{"compound": "Ag1 Bi1 K1", "space_group": "P6_3/mmc", "method": "DFT (r2SCAN)", "cell volume per atom [Å³ per atom]": 35}
{"compound": "NbMo2O8", "space_group": "Cm", "method": "r2SCAN+U", "ΔEf [eV/atom]": -2.2}
{"compound": "Li1 O4 Rh1 Si1", "space_group": "P4_122", "method": "DFT (r2SCAN)", "ΔEf [eV/atom]": -2.1}
{"compound": "Pb3 Pt2", "space_group": "P6_3/mmc", "method": "DFT (r2SCAN)", "ΔEf [eV/atom]": -0.3}
{"compound": "Ir2 La1 Si2", "space_group": "P4/nmm", "method": "DFT (r2SCAN)", "bulk modulus B0 [GPa]": 176}
{"compound": "O7 Se2 Sr2", "space_group": "P2_1/m", "method": "r2SCANh", "cell volume per atom [Å³ per atom]": 15}
{"compound": "H1 Pd3 Tl1", "space_group": "Pm-3m", "method": "DFT (r2SCAN)", "net spin moment [Bohr magnetons per atom]": 0.0}
{"compound": "BaZrSe3 (barium zirconium selenide)", "space_group": "Fddd", "method": "r2SCAN+rVV10", "cell volume per atom [Å³ per atom]": 32}
{"compound": "Au3 K1 Te2", "space_group": "P-3m1", "method": "HSEsol", "net spin moment [Bohr magnetons per atom]": 0.0}
{"compound": "Ge2 Mn2 Ti1", "space_group": "I4/mmm", "system": "transition: Curie", "method": "PBE linear response", "linear-response Curie–Weiss temperature ΘCW [K]": 522, "spin-wave bandwidth (linear response) [meV]": 202}
{"compound": "Ba3 Br1 S4 Sc1", "space_group": "I4/mcm", "method": "DFT-PBE", "ΔEf [eV/atom]": -2.1}
{"compound": "Mg5CdS6", "space_group": "P-3m1", "method": "r2SCANh", "cell volume per atom [Å³ per atom]": 18}
{"compound": "Au2 Bi1 Cs5", "space_group": "Cm", "method": "DFT-PBE", "cell volume per atom [Å³ per atom]": 66}
{"compound": "Na2 O3 Zn2", "space_group": "P2_1/c", "method": "DFT-PBE", "crystal density [g/cm^3]": 4.01, "energy relative to competing phases [meV atom⁻¹]": -14, "cohesive energy [eV/atom]": 3.36}
{"compound": "Be1 Ca2 N4 Y2", "space_group": "P4/nmm", "method": "DFT (r2SCAN)", "net spin moment [Bohr magnetons per atom]": 0.0}
{"compound": "Bi1 Ca1 I1 O2", "space_group": "I4mm", "method": "r2SCAN+rVV10", "cell volume per atom [Å³ per atom]": 21}